Computed values

With PBEsol, we obtain for orthorhombic WMoSn₂O₈ (Imm2) (superlattice with 1/1 periodicity) (remark: doubtful) a volume of 12.0 Å^3/atom.

Calculations on tetragonal InAuGeSe₂S₂ (P4̄) (superlattice with 2/2 periodicity) with SevenNet-l3i5 (machine-learned potential) yield a volume of 25.7 Å^3/atom.